Calculated properties

Formula, Symmetry, Case, Method, Remark, Result
Mo5Si3, I4/mcm, "(101) surface, outer planes as cut: Si/Mo/MoSi/Mo at depths of 0.0/0.3/0.4/0.5 Å, axes: 9.7 × 9.7 × 4.9 Å", r2SCAN+rVV10//rev-vdW-DF2, not checked against measurements, work function 4.51 eV
gaseous Nb(NtBu)Cl, -, name: (tert-butylimido)chloroniobium, ωB97M-V//ωB97X-D3(BJ), not checked against measurements; spin-contaminated, vertical electron affinity 1.07 eV
bare (111) face of copper, -, "inhibitor layer of benzotriazole (bound by benzotriazole → C6H4N3* + ½ H2), simulation cell cross-section 1.48 nm²", RPBE//r2SCAN+rVV10, r2SCAN+rVV10 missed its lab check on layers' densities and losses, reaction energy per added molecule (from 0 to 0.7 per nm²) 0.30 eV; reaction energy per added molecule (from 0.7 to 1.3 per nm²) 0.36 eV; reaction energy per added molecule (from 1.3 to 2 per nm²) 0.49 eV; reaction energy per added molecule (from 2 to 2.7 per nm²) 0.56 eV; reaction energy per added molecule (from 2.7 to 3.4 per nm²) 0.46 eV; reaction energy per added molecule (from 3.4 to 4 per nm²) 0.93 eV
Co(0001) at zero adsorbate coverage, -, "etch step CCl4(g) → CCl3 (on 2 Co) + Cl (on 3 Co), where the CCl3 is held only through its Cl, with no bond from its C to the surface (CCl4 breaking its C-Cl bond), 0.84 nm^2 surface supercell", r2SCAN+rVV10, not checked against measurements; a far lower form of the product probably exists; a structure isn't fully relaxed, reaction energy (from the separated reactants to the product) -1.79 eV
NbHCp2 adsorbed on Si-terminated NbSi2(10-12), -, -, rev-vdW-DF2, -, net Bader charge on the adsorbate 0.21 e; work function change on adsorption (one adsorbate per 2.05 nm²) -0.96 eV; highest harmonic wavenumber of the adsorbate 3162 cm-1
otherwise H-passivated 4H-SiC(11-20), -, "reaction CH3* → CH3(g) (desorption of a radical) at a surface Si atom, H bonded to a neighbouring C, A = 1.07 nm² per cell", r2SCAN+rVV10, not checked against measurements, desorption energy 3.61 eV
layered hexagonal (held flat) GaN with Li on 4.17% of the cation sites and Zr on 8.33% of the cation sites, -, "stress-free, one quasi-random Ga42Zr4Li2N48 cell", DFT (PBEsol), the same calculation in HSE06 missed its lab check, calculated band gap (counting any defect levels) 1.24 eV
"wurtzite ZnO with 25% Mg on the cation sublattice, the Mg atoms occupying only every other basal plane", -, "zero stress, Zn36Mg12O48 supercell, lowest-energy unconstrained polarization switching path found for 48 formula units", DFT-LDA, not checked against measurements, switching barrier 60.8 meV per formula unit
a single Ru adatom on monolayer MoSe2, -, unreacted with the surface, rev-vdW-DF2, the same calculation in r2SCAN+rVV10 missed its lab check, binding energy against the free atom (positive if bound) 2.80 eV
elementary step BH2OC(CH3)(CHC(CH3)(O))(ads) → acac(ads) + BH2(ads) on the Mo(111) surface, -, acac: acetylacetonate, RPBE//rev-vdW-DF2, -, activation barrier from the adsorbed reactant 0.21 eV; energy of the transition state relative to the gas-phase reactant -0.93 eV
"electron-induced fragmentation of gas-phase CdF into F⁺, a neutral cadmium atom and 2 outgoing electrons", -, -, ωB97M-V//ωB97X-D3(BJ), not checked against measurements, thermochemical threshold energy at 0 K 20.02 eV
O interstitial in an amorphous Ga-Zn mixed oxide (Ga:Zn = 2:1 by moles of metal), -, "peroxide configuration when the defect charge is 0, one O coordinated by two Ga (1.86, 1.92 Å), the other by Ga (2.04 Å) and Zn (2.11 Å)", HSE06 (relaxed in HSE06), "a learned potential made the glass; not checked against measurements, and a related check on crystals missed; the RPA puts such levels lower in energy; one site in one model", transition level below conduction band (0/-2) 1.81 eV
the gas-phase reaction SeMe(SH) → SeMe + SH, -, -, a collision-limit estimate on r2SCAN-D4//PBE0-D3(BJ), not checked against measurements, log10 of an upper bound on the high-pressure rate constant in s⁻¹ (200 °C) -9.1; log10 of an upper bound on the high-pressure rate constant in s⁻¹ (300 °C) -4.6; log10 of an upper bound on the high-pressure rate constant in s⁻¹ (400 °C) -1.5
amorphous In-Ga-Zn oxide (In:Ga:Zn = 2:1:1), -, "Zn atom (bonded to 4 O at 1.88 to 2.24 Å), defect-free, quenched sample 6", LAK on r2SCAN geometries, such values missed their lab check; a learned potential made the glass, quadrupole coupling C_Q of ⁶⁷Zn 36.7 MHz
amorphous Nb2O5, -, "one H2 molecule, at one cell's bottleneck, in a ring of 6 Nb and 6 O atoms, centred 2.01 Å from the nearest atom of the undisturbed glass, closest contact H to O 2.27 Å", PBE0-D3(BJ) on r2SCAN+rVV10 geometries, not checked against measurements; a learned potential made the glass; bonds of the glass change, "barrier to permeation (highest point of the easiest path through the glass, relative to the free gas) 0.16 eV; barrier to diffusion (highest point of the easiest path through the glass, relative to the lowest site) 0.36 eV"
gas-phase dissociative electron attachment e⁻ + GaMeCl2 → GaCl2⁻ + CH3, -, -, B2GP-PLYP-D3(BJ)//ωB97X-D3(BJ), not checked against measurements, thermochemical threshold energy at 0 K 0.14 eV
LuAgSi, P-62m, r2SCAN structure, LAK + Boltzmann transport with a constant relaxation time, the same calculation in r2SCAN missed its lab check on Hall coefficients for a constant mean free path; so anisotropic that a polycrystal's value can lie far from the mean, ordinary weak-field Hall coefficient at 295 K (negative if electron-like) (field along a) -45.7 ×10⁻¹⁰ m³/C; ordinary weak-field Hall coefficient at 295 K (negative if electron-like) (field along c) 62.8 ×10⁻¹⁰ m³/C; ordinary weak-field Hall coefficient at 295 K (negative if electron-like) (averaged over directions) -9.57 ×10⁻¹⁰ m³/C
amorphous In-Ga-Zn oxide (In:Ga:Zn = 3:2:1), -, "O atom (bonded to 4 In at 2.09 to 2.42 Å), defect-free, quenched sample 1", LAK on r2SCAN geometries, such values missed their lab check; a learned potential made the glass, quadrupole coupling C_Q of ¹⁷O 2.96 MHz
gas-phase reaction InMe(NH2)2 → InMe(NH2) + NH2, -, -, r2SCAN-D4//PBE0-D3(BJ), not checked against measurements, bond dissociation enthalpy at 298 K 285.4 kJ/mol
N in place of one Nb atom 4.6 Å below the Nb(110) surface, -, N relaxes off the site, rev-vdW-DF2, this method missed its lab check on pure metals, "substitution energy (N taken from gaseous NH3 minus 3/2 H2, Nb returned to solid Nb) 0.71 eV"
amorphous In-Ga-Zn oxide (In:Ga:Zn = 5:1:6), -, "O atom (bonded to 1 In and 3 Zn; 3.38 Å from the defect) at an O vacancy (charge 0; the missing O was bonded to 1 In, 1 Ga and 2 Zn; nearest metals Ga at 1.7 Å, In at 1.8 Å, Zn at 1.9 Å, Zn at 2.8 Å and Zn at 2.9 Å)", DFT (r2SCAN), such values missed their lab check; a learned potential made the glass, quadrupole coupling C_Q of ¹⁷O 2.65 MHz; field-gradient asymmetry η 0.69
a free-standing (110) film of 12 cation layers cut from tetragonal (P42/nmc) ZrO2, -, "indexed on a 3.6 × 3.6 × 5.2 Å cell, bare", one-shot HSE06 on r2SCAN+rVV10 orbitals and geometries, this method missed its lab check; it may have no barrier to the lower form; only metastable; the k-mesh can miss a band edge, "ionisation energy (from the bulk band edge, mean of both faces) 8.77 eV"
amorphous Al2O3 surface with an OH density of 7.2 nm⁻², -, "trichloro(propyl)silane adsorbed, simulation cell cross-section 1.11 nm²", r2SCAN+rVV10, includes a surface proton's move; one patch of a glass that a learned potential made; the slab has a lower form, shortest distance from the molecule's Si to the surface's O 1.73 Å; shortest distance from the molecule's Cl to the surface's H 2.21 Å; elongation of the molecule's most stretched Si-Cl bond on adsorption 16 %; net Bader charge of the adsorbed molecule 0.02 e
wurtzite AlN with Zn on 12.5% of the cation sites and Ge on 12.5% of the cation sites, -, "stress-free, one quasi-random Al36Zn6Ge6N48 cell", r2SCAN+rVV10, this method missed its lab check, electromechanical coupling kt² 4.4 %